Simulation summary

CH3C(O)CHCCH2/Mo(321) adsorption system | detailed balance with unit sticking on rev-vdW-DF2 (remark: this method missed its lab check on binding energies) | log₁₀ of the desorption rate coefficient in s⁻¹ at 200 °C: -29.5 | log₁₀ of the desorption rate coefficient in s⁻¹ at 300 °C: -20.8 | log₁₀ of the desorption rate coefficient in s⁻¹ at 400 °C: -14.8